rearranged form of amorphous Si3N4 with F and NH, after replacing 1.7 N per nm² by 3 F each, reaction N(surface) + 3/2 F2(g) → 3 F(surface) + 1/2 N2(g), A = 1.16 nm² per surface cell
functional: r²SCAN+rVV10
remark: not checked against measurements; a rebuilt layer, which a real surface needn't reach; its edge-sharing tetrahedra may be unusually reactive; one patch of a glass that a learned potential made
mean ΔE_rxn from zero up to this coverage: -11.82 eV

F/Si(100), coverage 10.2 F nm⁻², adsorbed on the clean p(2×2) buckled-dimer reconstruction, reaction 1/2 F2(g) → F(surface), A = 1.18 nm² per surface cell
functional: r²SCAN+rVV10
remark: this method missed its lab check on metals; a rebuilt layer, which a real surface needn't reach
mean ΔE_rxn from zero up to this coverage: -4.68 eV
mean ΔE_rxn from 8.5 nm⁻² up to this coverage: -4.30 eV

initially bare Cu(111), after adsorbing 9.1 O per nm², reaction H2O(g) → O(surface) + H2(g), 0.66 nm² cell
functional: rev-vdW-DF2//r²SCAN+rVV10
remark: r2SCAN+rVV10 missed its lab check; a rebuilt layer, which a real surface needn't reach
mean ΔE_rxn from zero up to this coverage: 0.85 eV

rearranged form of bare monoclinic HfO2(001), after adsorbing 11.4 HBr per nm², reaction HBr(g) → HBr(surface, split or whole), 1.05 nm² cell
functional: r²SCAN+rVV10
remark: not checked against measurements; a rebuilt layer, which a real surface needn't reach
mean ΔE_rxn from zero up to this coverage: -1.23 eV
mean ΔE_rxn from 8.5 nm⁻² up to this coverage: -0.56 eV